DFT results

Formula  Space group  expt.  Theory  Result
monoclinic CuCl2  No. 15  CuCl2 (C2/m): formation enthalpy -220.1 kJ/mol (298 K)  r2SCAN+D4  formation energy from the elements -0.7 eV/atom
cotunnite-type PbBr2  Pnma  -  HSEsol  magnetic moment per atom 0.0 μ_B/atom